compound  space group  system  method  result
fcc Pd  -  -1% (001) biaxial strain  MS2  DOS within ~0.2 eV of E_F 1.906 states/eV per atom; mean Fermi velocity ⟨v_F⟩ 3.149 10⁵ m/s
orthorhombic TaHf₂C₃  Immm  -  GGA-PBE  DOS within ~0.2 eV of E_F 0.227 states/eV per atom; direction-averaged ω_p 5.574 eV; ρ_0λ averaged over transport directions 12.49 10⁻¹⁶ Ω m²